First-principles data

monoclinic Bi2Sb4SeTe8 (C2/m), 2D form, 1 layer by HSEsol -> m_e* 0.11 m_e
tetragonal Ba3SiO5 (I4/mcm), point defect Nb_Si, 1 in 4 by DFT-r2SCAN -> total spin moment m_s of the cell 1 Bohr magnetons
tetragonal Sc8GeAs5 (I-4), neutral point defect V_As (site 2 of 2), 28-atom cell by DFT-r2SCAN -> average nearest-neighbor outward relaxation at the defect site 0.031 angstrom, maximum host-atom displacement 0.121 angstrom
HgZn5Se6 (P1), Cu substituting for Zn (site 1 of 5), 1 in 20 by DFT-PBEsol (remark: doubtful) -> substitutional energy 1.47 eV
Fe6Co2N (iron cobalt nitride), thin film exposing the (101) face, about 8 Å thick (on the ordered crystal's own axes) by DFT-r2SCAN -> net magnetic moment μ 2.32 μ_B/atom
cubic K2NiPbN6O12 (Fm-3), point defect C_N, 1 in 12 by r²SCAN+rVV10 -> total spin moment m_s of the cell 3 Bohr magnetons, max. atomic spin moment m_s 1.506 Bohr magnetons
rhombohedral In3Ga2Al2P7 (indium gallium aluminum phosphide) (R3m), neutral point defect V_P (site 5 of 7), 42-atom cell, from the pure elements by vdW-DF2 (remark: doubtful: it includes the strain energy of another functional's geometry) -> formation energy E_f 2.13 eV
Ga2AlAs3 (Cc), (010) surface, 6.9 Å film by DFT (LDA) -> ionization potential 5.35 eV
rhombohedral Ca3Gd4O9 (calcium gadolinium oxide) (R3), point defect Lu_Ca (site 2 of 3), 1 in 6 by DSH -> calculated maximum gap around the Fermi energy 5.207 eV, calculated ε(lowest unoccupied) − ε(highest occupied) 0.211 eV, total spin moment m_s of the cell 57 Bohr magnetons, max. atomic spin moment m_s 7.078 Bohr magnetons
tetragonal Tl2SeI4 (I4/mmm), neutral point defect V_I, 28-atom cell by HSE12s -> calculated maximum gap around the Fermi energy 1.548 eV, calculated ε(lowest unoccupied) − ε(highest occupied) 1.548 eV, total spin moment m_s of the cell 1 Bohr magnetons, max. atomic spin moment m_s 0.427 Bohr magnetons
Ba2MgPd4In3 (C222), La substituting for Ba, 1 in 6 by r²SCAN+SOC (remark: doubtful: it includes the strain energy of another functional's geometry) -> substitutional energy -0.26 eV
rhombohedral BiAsSe3 (R3m), 2D form, 3 layers by DFT-HSE06 -> electron affinity (EA) 4.96 eV